DFT results

Ga3Sc2AlN6 (space group P31m) / PBEsol / elastic constant C33 234.9 GPa / elastic constant C44 69.90 GPa / Poisson's ratio (Hill average) 0.316 / longitudinal speed of sound in a polycrystal 7.543 km/s / transverse speed of sound in a polycrystal 3.909 km/s / elastic Debye temperature 567.4 K
GaVC2 (space group P3m1) / PBEsol / elastic constant C33 109.7 GPa / elastic constant C44 33.15 GPa